First-principles data

When triclinic SbI$_3$Br$_2$Cl$_6$ (P-1) is calculated with optB86b-vdW, the theoretical density is 3.71 g/cm3 and the formation energy ΔE$_{cp}$ relative to the most competing phases is 16 meV atom⁻¹.
We ran DFT-r2SCAN on orthorhombic HgLa$_3$O (Imma) and found that its theoretical density is 8.13 g/cm3, its formation energy ΔE$_{cp}$ relative to the most competing phases is -2 meV atom⁻¹, its cohesion energy is 4.51 eV atom⁻¹ and its electronic density of states at the Fermi level N(E$_F$) is 0.54 per eV per atom.
When Li2VF4 (Imma) is calculated with DFT-r2SCAN, the theoretical density is 3.18 g/cm3, the formation energy ΔE$_{cp}$ relative to the most competing phases is 23 meV atom⁻¹ and the cohesion energy is 4.70 eV atom⁻¹.
We ran DFT-r2SCAN on monoclinic Zn$_2$MgSe$_3$ (Cc) and found that its theoretical density is 4.54 g/cm3, its formation energy ΔE$_{cp}$ relative to the most competing phases is 13 meV atom⁻¹ and its cohesion energy is 3.09 eV atom⁻¹.
When BiScO3 (C2/c) is calculated with DFT-r2SCAN, the theoretical density is 7.28 g/cm3, the formation energy ΔE$_{cp}$ relative to the most competing phases is 25 meV atom⁻¹ and the cohesion energy is 5.51 eV atom⁻¹.
When Ba2La3Ti3NbO15 (P3c1) is calculated with DFT-r2SCAN, the theoretical density is 6.10 g/cm3, the formation energy ΔE$_{cp}$ relative to the most competing phases is 7 meV atom⁻¹ and the cohesion energy is 6.79 eV atom⁻¹.
When rhombohedral ordered ZnTe$_{0.5}$Se$_{0.5}$ (R3m) is calculated with DFT-r2SCAN, the theoretical density is 5.46 g/cm3, the formation energy ΔE$_{cp}$ relative to the most competing phases is 31 meV atom⁻¹ and the cohesion energy is 2.61 eV atom⁻¹.
When Mn3V2O8 (Cmce) is calculated with DFT-r2SCAN, the theoretical density is 4.33 g/cm3, the formation energy ΔE$_{cp}$ relative to the most competing phases is -13 meV atom⁻¹ and the cohesion energy is 5.58 eV atom⁻¹.
When Ti6IrAu (Pm-3) is calculated with DFT-r2SCAN, the theoretical density is 8.72 g/cm3, the formation energy ΔE$_{cp}$ relative to the most competing phases is 3 meV atom⁻¹, the cohesion energy is 5.33 eV atom⁻¹ and the electronic density of states at the Fermi level N(E$_F$) is 0.73 per eV per atom.
We ran DFT-r2SCAN on tetragonal Ir$_2$Hf$_2$La (I4/mmm) and found that its theoretical density is 13.04 g/cm3, its formation energy ΔE$_{cp}$ relative to the most competing phases is -15 meV atom⁻¹, its cohesion energy is 7.08 eV atom⁻¹ and its electronic density of states at the Fermi level N(E$_F$) is 0.84 per eV per atom.
We ran r2SCAN+rVV10 on tetragonal ordered Mg$_{0.4}$Cd$_{0.2}$Zn$_{0.4}$Te (I-4m2) and found that its theoretical density is 4.91 g/cm3, its formation energy ΔE$_{cp}$ relative to the most competing phases is 15 meV atom⁻¹ and its cohesion energy is 2.80 eV atom⁻¹.
We ran DFT-r2SCAN on rhombohedral RuTm$_6$O$_{12}$ (R-3) and found that its theoretical density is 8.96 g/cm3, its formation energy ΔE$_{cp}$ relative to the most competing phases is 5 meV atom⁻¹ and its electronic density of states at the Fermi level N(E$_F$) is 0.16 per eV per atom.